First-principles data

Compound	Space group	System	Theory	V/N [Å³ per atom]
strontium tungsten titanium oxide Sr2WTiO6	C2/m	uniaxial [100] strain of -0.8%	HISS	12.0